DFT results

With the RPA on formation and cohesion (on r²SCAN's orbitals), we obtain for Li2MnSiO4 (lithium manganese silicate) (Pmn2_1) (remark: from α-Mn and O2 molecules) a formation energy by the RPA of -2.611 eV per atom.
Calculations on BaSeF (Cmce) with HSE06 yield a computed band gap of 2.0 eV.
Calculations on NaMo2(P2O7)2 (P1) with r²SCAN+U yield a volume of 13 Å³ per atom.
Calculations on SrCa2P2 (P-3m1) with r²SCAN yield a density of 2.66 g/cm³, an energy above competing phases of -41 meV/atom and a cohesive energy of 3.90 eV/atom.
With r²SCAN, we obtain for SmPt2Si2 (100) (P4/nmm) a work function of 4.2 eV.
Calculations on Cs2MoCl6 (cesium hexachloromolybdate(IV)) (I4/mmm) with r²SCAN yield a tensile strain at the peak stress of 5 % and an ideal tensile strength along a cube axis of 0.711 GPa.
With r²SCAN, we obtain for NdCdIn2 (P4/mmm) a shear modulus of 40 GPa and a Young's modulus of 98 GPa.
With r²SCAN, we obtain for ZnAlBS4 (I-4) a volume of 19 Å³ per atom.
Calculations on Cd2Sn2As3P (C2) with r²SCAN+rVV10 yield a shear modulus of 27 GPa and a Young's modulus of 70 GPa.
Calculations on wurtzite beryllium oxide (P6_3mc) with r²SCAN yield a shear modulus of 167 GPa and a Young's modulus of 402 GPa. Experimentally, BeO (P63mc) has a shear modulus of 145 GPa (ceramic, sample density 2.84 g/cm3, not fully dense) and a Young's modulus of 386 GPa (α, 99.5% BeO ceramic).
With r²SCAN, we obtain for pyrite-type zinc diselenide (Pa-3) a shear modulus of 30 GPa and a Young's modulus of 79 GPa.
With r²SCAN+DMFT at 600 K with a fixed double counting, we obtain for BiPd2Te3 (P-3m1) a magnetic ions' share of the states at the poorer edge of the gap by DMFT, taken as 0 if there is no gap or a wide band sets it of 0.00 %.
Calculations on TiPdGe (Pnma) with the RPA on formation and cohesion (on r²SCAN's orbitals) (remark: from hcp Ti) yield a formation energy by the RPA of -0.74 eV per atom.
Calculations on SbF3 (antimony trifluoride) (Ama2) with r²SCAN+rVV10 yield a net moment of 0.0 μB per atom.
With r²SCAN+rVV10, we obtain for CsNaPbO3 (C2/c) an energy of formation of -1.4 eV per atom.
With r²SCAN, we obtain for YPtCu (Pnma) a shear modulus of 27 GPa and a Young's modulus of 77 GPa.